HISS predicts that interstitial H atom in the vicinity of the a-ZrO₂/a-Al₂O₃ interface (within amorphous ZrO₂, 4.2 Å off interface 2, attached to 1 O in charge state q = +1, to 2 Zr in charge state q = -2) (remark: one site in one model; a metastable level in HSE06; the glass itself may hold the carrier; the H stays a proton, with its electrons on the stack's own atoms; the same calculation in HSE06 missed its lab check) has a transition level above valence band of amorphous ZrO2 (+1/0) of 5.26 eV. HSE06 ΔSCF on r2SCAN+rVV10 geometries gives a surface Ga atom (bonded to 3 N, and to C of the adsorbate; level with the adsorbate-free surface's top heavy atom; one of 2 alike) beside intact adsorbed MgCp2 on clean GaN(101̄0) (coverage = 1.01/nm2) (remark: its lab check passed, but had no case like this; partly dissociated, with a bond stretched by over 18%; its calibration, in a metal, may not carry over) a core-level Ga 2p3/2 binding energy (from the vacuum level of the adsorbate-free surface, calibrated to one measured line) of 1121.70 eV.